Computed values

[BEEF-vdW] TiV7O16 (P1) (remark: doubtful: it includes the strain energy of another functional's geometry): TiO₂–VO₂ mixing energy (Pbca endmembers as reference) = 7.558 meV/atom